methylated a-SiO2 (SiOCH model) with 2.8 Si-CH3 and 1.4 OH per nm², trimethoxy(propyl)silane adsorbed, 1.45 nm² surface unit cell, gas-phase pressure of 10 Pa by transition-state theory on HSE06-D3(BJ)//r2SCAN+rVV10 (remark: not checked against measurements; one patch of a glass that a learned potential made; the slab may have a lower form) -> log10 θ_eq of the intact molecule at 250 °C, neglecting reactions -5.7
dissociative ionization of gaseous CoBr(CO)2 to CoBr(CO)⁺ + CO + 2e⁻ by electron impact by ωB97M-V//ωB97X-D3(BJ) (remark: not checked against measurements) -> thermochemical reaction threshold ΔE(0 K) 9.53 eV
gas-phase abstraction reaction of H atoms with SiHF3 to give SiF3 and H2 by r2SCAN-D4//ωB97X-D3(BJ) (remark: the same calculation in ωB97M-V missed its lab check on activation energies) -> enthalpy barrier at 298 K with respect to the free reactants on the doublet potential energy surface 2.1 kJ/mol
gaseous MoCp2Cl, name: chlorobis(cyclopentadienyl)molybdenum by ωB97M-V//ωB97X-D3(BJ) (remark: spin-contaminated) -> Mo(4d) character of the hole left by vertical ionisation 70 %, C(2p) character of the hole left by vertical ionisation 18 %, Cl(3p) character of the hole left by vertical ionisation 11 %, r_rms (ionized orbital, vertical ionization) 1.7 Å
amorphous InGaZnO_x (In/Ga/Zn molar ratio 1/1/2), O atom (bonded to 1 In and 2 Zn; 3.68 Å from the defect) at an O vacancy (charge +2; the missing O was bonded to 1 Ga and 2 Zn; nearest metals Zn at 2.4 Å, Zn at 2.5 Å, Ga at 3.0 Å, Zn at 3.6 Å and Zn at 3.6 Å) by HSE06 on r2SCAN geometries (remark: such values missed their lab check; a learned potential made the glass) -> ¹⁷O quadrupolar coupling constant C_Q 2.87 MHz
LuIrGe in Pnma, relaxed using the r2SCAN functional, b the shortest axis and c the longest by DFT-PBEsol -> average Fermi velocity 4.00 ×10⁵ m/s
amorphous SiOCN with 11% H (modelled as Si40O40N18C10H14), one CO molecule, at one cell's lowest site, centred 3.05 Å from the nearest atom of the undisturbed glass, closest contact C to H 2.34 Å by PBE0-D3(BJ) on r2SCAN+rVV10 geometries (remark: not checked against measurements; the glass is a bond-switching model; for the intact gas, which may also react with the glass) -> solution energy (relative to the free gas, negative if bound) -0.40 eV
Ga3≡N• dangling bond near the Al2SiO5/GaN(0001) interface, 1.1 Å into the GaN from interface 2, the N face, (000-1), of GaN against Al2SiO5, total charge +1, reaction: among the atoms of N-H + H on an anion, a step that breaks N-H, Al-O, O-H, O-Al, Al-O and Al-O and forms N-H, Al-O, O-Al, Al-O, O-Al and O-H by HSE06 + transition-state theory with a kT/h prefactor (remark: one path at one site in one model; a more direct path may be much lower; an end point may not be fully relaxed; more than one step, with one saddle converged; not checked against measurements) -> log10 of the ZPE-corrected reverse rate constant in s⁻¹ at 125 °C -17.1, log10 of the ZPE-corrected reverse rate constant in s⁻¹ at 400 °C -4.6
gas-phase dissociation Ti(vinyl)(OMe)3⁻ → Ti(OMe)3⁻ + C2H3 by ωB97M-V//ωB97X-D3(BJ) (remark: not checked against measurements) -> ΔE_diss(0 K) 3.26 eV
fluorinated (-111) face of monoclinic-phase HfO2 carrying 18.3 fluorine atoms per square nanometer, Al atom (in CH3Al; bonded to C, and to 3 F of the surface) of reacted AlMe3 (split into CH3Al (on F) and C2H6 (with no bond to the surface)), coverage 0.76 × 10¹⁴ cm⁻² by PBEsol ΔSCF on r2SCAN+rVV10 geometries (remark: its lab check passed, but had no case like this; the surface is metastable, as it has a lower form; its calibration, in a metal, may not carry over; other products may be lower) -> BE(Al 2p3/2) relative to E_vac of the surface prior to adsorption (single-line experimental calibration) 82.22 eV
Ga-Zn-O in the amorphous phase (Ga:Zn at. ratio 1:5), Zn atom (neighbours O at 1.90, 1.91, 1.96 and 2.03 Å; nearest metal Zn at 2.81 Å; 4.6 Å from the defect) at an O vacancy (charge +1; the missing O was bonded to 2 Ga and 1 Zn; nearest metals Ga at 1.8 Å, Ga at 2.0 Å, Zn at 2.6 Å, Zn at 3.0 Å and Zn at 3.4 Å) by LAK on r2SCAN geometries (remark: not checked against measurements; a learned potential made the glass; the isotropic part lacks core polarization; this form is never the stable one in HSE06) -> ⁶⁷Zn isotropic hyperfine parameter A_iso 15.5 MHz, smallest-magnitude principal value of the ⁶⁷Zn hyperfine tensor 13.3 MHz, principal ⁶⁷Zn hyperfine coupling constant of intermediate magnitude 14.4 MHz, ⁶⁷Zn hyperfine principal value (largest in magnitude) 18.8 MHz
[Co(NH3)5(H2O)]³⁺(aq), octahedral, S = 0 by ωB97M-V/SMD//B3LYP-D4 with no outer waters -> lowest Wiberg bond order from Co to ammonia 0.40, highest Wiberg bond order from Co to ammonia 0.48, Wiberg bond index for Co–O(aqua) 0.26
transition structure for Mo(CH3O)(OH)F4 formation by gas-phase addition of CH3OH to MoOF4, singlet PES by ωB97X-V -> H-O distance (breaking bond) 1.28 Å, order of the breaking hydrogen-oxygen bond from Mayer analysis 0.35, length of the forming Mo–O bond 2.03 Å, Mayer bond order of the forming Mo-O bond 0.72, length of the forming H–O bond 1.17 Å, Mayer bond order of the forming H-O bond 0.53
NH2O⁻-mediated cleavage of the Si-O bond of Si(OH)3-OH in water, associative attack at 1 molar etchant, with 3 more water molecules included explicitly by r2SCAN-D4/SMD//B3LYP-D4 (remark: this method missed its lab check) -> Gibbs free energy of the reactant complex relative to the separated reactants at 25 °C -32.7 kJ/mol, free energy of the Si–O bond-forming transition state TS1 relative to the isolated reactants at 25 °C 12.3 kJ/mol, ΔG_IM relative to the sum of the isolated reactants (adduct intermediate, T = 25 °C) 7.6 kJ/mol, ΔG of TS2 vs. separated reactants (Si–O cleavage, 25 °C) 40.1 kJ/mol, free energy of the product complex with respect to the isolated reactants at 25 °C -12.1 kJ/mol
single Ag atom on unsupported pristine trigonal-prismatic (1H) monolayer WSe2 at 6% equibiaxial tensile strain by HSE06+rVV10 on r2SCAN+rVV10 geometries (remark: not checked against measurements) -> trans-sheet penetration energy barrier measured from the as-landed position 1.81 eV
thermal ALD of Mo on Mo(110) from Mo(C6H6)(CO)3, then CH3OH, doses: 10 Pa for 2 s then 100 Pa for 10 s, with 5 s purges by a mean-field microkinetic model on RPBE//rev-vdW-DF2 (worse than guessing on published processes) (remark: this model missed its lab check; the model has no sink for the precursor's carbon, so any that stays limits growth; saturation is unsure, as dense layers rebuild the surface; self-limited growth, with solid C favoured; the precursor alone deposits more if its residues can form a compound; growth that counts as self-limited may still rise with the dose) -> net Mo gain per ALD cycle at a substrate temperature of 300 °C 1.4 atoms/nm²
second transition state in the aqueous cleavage of the Si-O bond of Si(OH)3-OAl(OH)3⁻ (a cluster model of a silicate of Al) by HF, 3 further explicit waters, etchant at 1 mol/L, associative path; at this point: 2 H transfers by ωB97M-V/SMD//B3LYP-D4 -> WBI of the Si–O bond to the leaving group 0.57, q_IAO(central Si) 1.90 e, partial charge on the leaving oxygen from intrinsic atomic orbital analysis -1.04 e
diamond cubic Si in Fd-3m, interstitial Tc, charge 0, spin 1/2, about D2d symmetry, nucleus: Tc with 10 Si at 2.43 to 2.74 Å, part of the defect and with the most spin by r2SCAN on HSE06 geometries (remark: transition-metal guests' couplings missed their lab check; sensitive to the k-mesh; the orbital term is left out, and may be large) -> isotropic ⁹⁹Tc hyperfine coupling a -199 MHz, axial ⁹⁹Tc hyperfine coupling b (A∥ = a + 2b) -46.4 MHz
gas-phase electron-impact dissociative ionization e + C2H → CH⁺ + C + 2e, parent molecule: ethynyl radical by r2SCAN-D4//ωB97X-D3(BJ) (remark: not checked against measurements) -> thermochemical reaction threshold ΔE(0 K) 18.73 eV
IrAl in Pm-3m, free-standing 0.64 nm thick (110) film, 3 atomic layers, with 7.9 H atoms/nm² adsorbed in an ordered layer on the top face, 300 K, current along [001] by PBEsol + non-self-consistent spin-orbit coupling on rescaled r2SCAN geometries (remark: not checked against measurements) -> Sharvin conductance per width G_Sh/W at a Fermi-level offset of -0.2 eV 7.29 G₀/nm, Sharvin conductance per width G_Sh/W at a Fermi-level offset of -0.1 eV 7.87 G₀/nm, Sharvin conductance per width G_Sh/W at a Fermi-level offset of +0.1 eV 6.63 G₀/nm, Sharvin conductance per width G_Sh/W at a Fermi-level offset of +0.2 eV 6.05 G₀/nm
SiO2 on Si(001) (model 2), O atom (bonded to 2 Si at 1.61 to 1.64 Å with an angle of 148°; 2.6 Å from the defect's centre; 0.4 Å into the amorphous SiO2 from the interface) at interstitial H (charge +1; 0.2 Å into the Si from the interface) in a stack by HSE06 ΔSCF (remark: atoms' shifts narrowly missed their lab check; one small model of the interface; includes a wider rearrangement of the stack; atoms move off their sites) -> O 1s core-level shift with respect to the mean binding energy in the interior of a-SiO2 without the defect -0.25 eV
amorphous InGaZnO4 of low density (4.75 g/cm³), O atom (bonded to 1 Ga and 2 Zn; 2.65 Å from the defect) at an O vacancy holding two H (charge +2; as one H on metal and a hydroxyl; the missing O was bonded to 1 In and 3 Zn; nearest metals Zn at 1.9 Å, In at 1.9 Å, Zn at 2.0 Å, Zn at 3.1 Å and Zn at 3.2 Å) by DFT-r2SCAN (remark: not checked against measurements; a learned potential made the glass; without the cell's charged background, about 0.2 eV higher per unit of positive charge; with the core hole its sign may differ) -> initial-state ΔBE(O 1s) vs. the O mean in the defect-free film 0.29 eV, initial-state chemical shift of the O 1s XPS binding energy from the same atom's defect-free value 0.52 eV
Ir(111) with adsorbed SiH2 and no other surface species or termination layer, coverage 0.98 per nm², reacted: split into SiH (on Ir) and H (on Ir), 1 Si-H bond opened by RPBE (remark: the same calculation in r2SCAN+rVV10 missed its lab check) -> E_ads for reactive adsorption from the gas phase (negative if exothermic) -4.46 eV
Ag_Mo in free-standing monolayer 2H-MoS2 by dielectric-dependent range-separated hybrid r2SCAN (remark: such values missed their lab check) -> E(−/2−) - E_VBM 2.83 eV, E_CBM - E(−/2−) -0.07 eV, position of the -1/-2 defect transition level relative to E_vac -3.83 eV